Simulation summary

1. isolated neutral Rb–Sr atom pair, lowest-lying state found, measured from the free-atom dissociation limit: scalar-relativistic ωB97M-V (remark: not checked against measurements) interaction energy (3.5 Å apart) 0.332 eV, interaction energy (3.75 Å apart) 0.106 eV, interaction energy (4 Å apart) -0.022 eV
2. isolated neutral He–Mn atom pair, lowest-lying state found, measured from the free-atom dissociation limit: scalar-relativistic PBE0 (remark: not checked against measurements) interaction energy (1.2 Å apart) 5.875 eV, interaction energy (1.3 Å apart) 4.053 eV, interaction energy (1.4 Å apart) 2.901 eV, interaction energy (1.5 Å apart) 2.160 eV, interaction energy (1.6 Å apart) 1.666 eV, interaction energy (1.8 Å apart) 1.066 eV
3. isolated neutral Kr–Pt atom pair, lowest-lying state found, measured from the free-atom dissociation limit: scalar-relativistic r2SCAN (remark: not checked against measurements; lacks spin-orbit coupling, which matters here) interaction energy (1.1 Å apart) 143.5 eV, interaction energy (1.2 Å apart) 90.57 eV, interaction energy (1.3 Å apart) 57.48 eV, interaction energy (1.4 Å apart) 36.38 eV, interaction energy (1.5 Å apart) 22.76 eV, interaction energy (1.6 Å apart) 13.94 eV
4. isolated neutral Cl–Ar atom pair, lowest-lying state found, measured from the free-atom dissociation limit: scalar-relativistic LDA (remark: not checked against measurements) interaction energy (1 Å apart) 83.27 eV, interaction energy (1.1 Å apart) 53.19 eV, interaction energy (1.2 Å apart) 34.66 eV, interaction energy (1.3 Å apart) 23.31 eV, interaction energy (1.4 Å apart) 16.38 eV, interaction energy (1.5 Å apart) 11.50 eV
5. isolated neutral Ti–Xe atom pair, lowest-lying state found, measured from the free-atom dissociation limit: scalar-relativistic MP2 (remark: not checked against measurements) interaction energy (0.9 Å apart) 276.3 eV, interaction energy (1 Å apart) 187.6 eV, interaction energy (1.1 Å apart) 126.7 eV, interaction energy (1.2 Å apart) 85.93 eV, interaction energy (1.3 Å apart) 60.09 eV, interaction energy (1.4 Å apart) 42.20 eV
6. an isolated pair of neutral Ag and Pb atoms, lowest electronic state found, relative to the separate atoms: scalar-relativistic Hartree-Fock (remark: not checked against measurements) interaction energy (0.9 Å apart) 521.1 eV, interaction energy (1 Å apart) 333.3 eV, interaction energy (1.1 Å apart) 218.4 eV
7. isolated neutral Fe–Hg atom pair, lowest-lying state found, measured from the free-atom dissociation limit: scalar-relativistic ωB97M-V (remark: not checked against measurements) interaction energy (0.35 Å apart) 7472.1 eV, interaction energy (0.4 Å apart) 5076.8 eV, interaction energy (0.45 Å apart) 3575.0 eV, interaction energy (0.5 Å apart) 2585.7 eV, interaction energy (0.6 Å apart) 1394.1 eV, interaction energy (0.7 Å apart) 770.9 eV
8. an isolated pair of neutral Si and Ti atoms, lowest electronic state found, relative to the separate atoms: scalar-relativistic MP2 (remark: not checked against measurements) interaction energy (1.1 Å apart) 43.12 eV, interaction energy (1.2 Å apart) 27.18 eV, interaction energy (1.3 Å apart) 17.01 eV, interaction energy (1.4 Å apart) 10.99 eV, interaction energy (1.5 Å apart) 6.609 eV, interaction energy (1.6 Å apart) 3.070 eV
9. isolated neutral C–Au atom pair, lowest-lying state found, measured from the free-atom dissociation limit: scalar-relativistic r2SCAN (remark: not checked against measurements) interaction energy (1.1 Å apart) 25.64 eV, interaction energy (1.2 Å apart) 13.61 eV, interaction energy (1.3 Å apart) 6.215 eV, interaction energy (1.4 Å apart) 1.722 eV, interaction energy (1.5 Å apart) -0.922 eV, interaction energy (1.6 Å apart) -2.388 eV
10. isolated neutral Br–Rh atom pair, lowest-lying state found, measured from the free-atom dissociation limit: scalar-relativistic LDA (remark: not checked against measurements) interaction energy (0.9 Å apart) 284.4 eV, interaction energy (1 Å apart) 174.9 eV, interaction energy (1.1 Å apart) 107.1 eV, interaction energy (1.2 Å apart) 65.08 eV, interaction energy (1.3 Å apart) 39.09 eV, interaction energy (1.4 Å apart) 22.77 eV
11. isolated neutral Li–Ar atom pair, lowest-lying state found, measured from the free-atom dissociation limit: scalar-relativistic CCSD(T) (remark: not checked against measurements) interaction energy (0.05 Å apart) 11049.8 eV, interaction energy (0.07 Å apart) 7057.1 eV, interaction energy (0.1 Å apart) 4208.3 eV, interaction energy (0.125 Å apart) 2972.7 eV, interaction energy (0.15 Å apart) 2211.1 eV, interaction energy (0.2 Å apart) 1360.9 eV
12. isolated neutral Na–K atom pair, lowest-lying state found, measured from the free-atom dissociation limit: scalar-relativistic PBE0 (remark: not checked against measurements) interaction energy (2.6 Å apart) -0.019 eV, interaction energy (2.8 Å apart) -0.278 eV
13. isolated neutral Se–Ta atom pair, lowest-lying state found, measured from the free-atom dissociation limit: scalar-relativistic ωB97M-V (remark: not checked against measurements; lacks spin-orbit coupling, which matters here) interaction energy (1 Å apart) 193.7 eV, interaction energy (1.1 Å apart) 123.8 eV, interaction energy (1.2 Å apart) 80.03 eV, interaction energy (1.3 Å apart) 51.18 eV, interaction energy (1.4 Å apart) 32.18 eV, interaction energy (1.5 Å apart) 18.90 eV
14. isolated neutral Fe–Co atom pair, lowest-lying state found, measured from the free-atom dissociation limit: scalar-relativistic MP2 (remark: not checked against measurements; less sure, as one determinant describes the pair poorly) interaction energy (0.8 Å apart) 177.7 eV, interaction energy (1.6 Å apart) 1.789 eV, interaction energy (1.8 Å apart) -1.158 eV
15. isolated neutral Ru–Tl atom pair, lowest-lying state found, measured from the free-atom dissociation limit: scalar-relativistic CCSD(T) (remark: not checked against measurements; lacks spin-orbit coupling, which matters here) interaction energy (2.2 Å apart) -0.242 eV
16. an isolated pair of neutral C and Fe atoms, lowest electronic state found, relative to the separate atoms: scalar-relativistic PBE0 (remark: not checked against measurements) interaction energy (0.8 Å apart) 49.52 eV, interaction energy (0.9 Å apart) 25.71 eV, interaction energy (1 Å apart) 12.51 eV, interaction energy (1.1 Å apart) 4.983 eV, interaction energy (1.2 Å apart) 0.667 eV, interaction energy (1.3 Å apart) -1.690 eV
17. isolated neutral Ca–Ni atom pair, lowest-lying state found, measured from the free-atom dissociation limit: scalar-relativistic ωB97M-V (remark: not checked against measurements) interaction energy (0.5 Å apart) 1049.3 eV, interaction energy (0.6 Å apart) 546.5 eV, interaction energy (0.7 Å apart) 295.5 eV, interaction energy (0.8 Å apart) 169.5 eV, interaction energy (0.9 Å apart) 102.0 eV, interaction energy (1 Å apart) 62.62 eV
18. isolated neutral Na–Co atom pair, lowest-lying state found, measured from the free-atom dissociation limit: scalar-relativistic Hartree-Fock (remark: not checked against measurements) interaction energy (1.6 Å apart) 6.236 eV, interaction energy (1.8 Å apart) 4.097 eV, interaction energy (2 Å apart) 2.679 eV, interaction energy (2.2 Å apart) 1.637 eV
19. isolated neutral Fe–Te atom pair, lowest-lying state found, measured from the free-atom dissociation limit: scalar-relativistic r2SCAN (remark: not checked against measurements) interaction energy (0.3 Å apart) 8463.0 eV, interaction energy (0.35 Å apart) 5718.6 eV, interaction energy (0.4 Å apart) 4001.1 eV, interaction energy (0.45 Å apart) 2887.7 eV, interaction energy (0.5 Å apart) 2081.2 eV, interaction energy (0.6 Å apart) 1111.8 eV
20. an isolated pair of neutral Se and Os atoms, lowest electronic state found, relative to the separate atoms: scalar-relativistic PBE0 (remark: not checked against measurements) interaction energy (0.8 Å apart) 526.6 eV, interaction energy (0.9 Å apart) 323.4 eV, interaction energy (1 Å apart) 201.9 eV
21. isolated neutral Ti–In atom pair, lowest-lying state found, measured from the free-atom dissociation limit: scalar-relativistic ωB97M-V (remark: not checked against measurements) interaction energy (0.6 Å apart) 1027.8 eV, interaction energy (0.7 Å apart) 587.5 eV, interaction energy (0.8 Å apart) 355.8 eV, interaction energy (0.9 Å apart) 227.0 eV, interaction energy (1 Å apart) 150.1 eV, interaction energy (1.1 Å apart) 101.1 eV
22. isolated neutral Se–Ag atom pair, lowest-lying state found, measured from the free-atom dissociation limit: scalar-relativistic Hartree-Fock (remark: not checked against measurements) interaction energy (0.3 Å apart) 9760.7 eV, interaction energy (0.35 Å apart) 6557.6 eV, interaction energy (0.4 Å apart) 4634.6 eV, interaction energy (0.45 Å apart) 3294.7 eV, interaction energy (0.5 Å apart) 2345.6 eV, interaction energy (0.6 Å apart) 1286.2 eV
23. an isolated pair of neutral Nb and W atoms, lowest electronic state found, relative to the separate atoms: scalar-relativistic CCSD(T) (remark: not checked against measurements; lacks spin-orbit coupling, which matters here) interaction energy (1.8 Å apart) -3.244 eV
24. isolated neutral Al–Nb atom pair, lowest-lying state found, measured from the free-atom dissociation limit: scalar-relativistic MP2 (remark: not checked against measurements) interaction energy (1.4 Å apart) 18.45 eV, interaction energy (1.6 Å apart) 7.419 eV, interaction energy (2 Å apart) 0.009 eV, interaction energy (2.2 Å apart) -1.472 eV, interaction energy (2.4 Å apart) -1.992 eV
25. an isolated pair of neutral Li and Co atoms, lowest electronic state found, relative to the separate atoms: scalar-relativistic r2SCAN (remark: not checked against measurements; r2SCAN's free Co atom has a configuration that isn't the lowest in CCSD(T)) interaction energy (1.8 Å apart) -0.901 eV, interaction energy (2 Å apart) -1.399 eV
26. isolated neutral Fe–Ba atom pair, lowest-lying state found, measured from the free-atom dissociation limit: scalar-relativistic r2SCAN (remark: not checked against measurements) interaction energy (0.7 Å apart) 667.4 eV, interaction energy (0.8 Å apart) 401.6 eV, interaction energy (0.9 Å apart) 239.8 eV, interaction energy (1 Å apart) 144.2 eV, interaction energy (1.1 Å apart) 88.04 eV, interaction energy (1.2 Å apart) 54.21 eV
27. an isolated pair of neutral V and Rh atoms, lowest electronic state found, relative to the separate atoms: scalar-relativistic Hartree-Fock (remark: not checked against measurements) interaction energy (0.6 Å apart) 976.6 eV, interaction energy (0.7 Å apart) 538.1 eV, interaction energy (0.8 Å apart) 304.0 eV, interaction energy (0.9 Å apart) 178.8 eV, interaction energy (1 Å apart) 108.7 eV, interaction energy (1.1 Å apart) 66.60 eV
28. isolated neutral Li–Na atom pair, lowest-lying state found, measured from the free-atom dissociation limit: scalar-relativistic ωB97M-V (remark: not checked against measurements) interaction energy (0.6 Å apart) 78.33 eV, interaction energy (0.7 Å apart) 47.23 eV, interaction energy (0.8 Å apart) 28.90 eV, interaction energy (0.9 Å apart) 18.12 eV, interaction energy (1 Å apart) 11.73 eV, interaction energy (1.1 Å apart) 7.884 eV
29. an isolated pair of neutral Rh and La atoms, lowest electronic state found, relative to the separate atoms: scalar-relativistic ωB97M-V (remark: not checked against measurements) interaction energy (1.4 Å apart) 30.29 eV, interaction energy (1.5 Å apart) 15.67 eV, interaction energy (1.6 Å apart) 6.568 eV, interaction energy (1.8 Å apart) -2.288 eV, interaction energy (2 Å apart) -4.998 eV
30. isolated neutral H–Pb atom pair, lowest-lying state found, measured from the free-atom dissociation limit: scalar-relativistic CCSD(T) (remark: not checked against measurements) interaction energy (0.07 Å apart) 8793.3 eV, interaction energy (0.1 Å apart) 5001.2 eV, interaction energy (0.125 Å apart) 3409.2 eV, interaction energy (0.15 Å apart) 2427.4 eV, interaction energy (0.2 Å apart) 1352.1 eV, interaction energy (0.25 Å apart) 836.8 eV
31. isolated neutral B–Ar atom pair, lowest-lying state found, measured from the free-atom dissociation limit: scalar-relativistic PBE0 (remark: not checked against measurements) interaction energy (2.2 Å apart) 0.426 eV, interaction energy (2.4 Å apart) 0.216 eV, interaction energy (2.6 Å apart) 0.101 eV, interaction energy (2.8 Å apart) 0.041 eV, interaction energy (3 Å apart) 0.012 eV
32. isolated neutral Mo–Os atom pair, lowest-lying state found, measured from the free-atom dissociation limit: scalar-relativistic CCSD(T) (remark: not checked against measurements; less sure, as one determinant describes the pair poorly) interaction energy (0.4 Å apart) 7316.1 eV, interaction energy (1 Å apart) 225.7 eV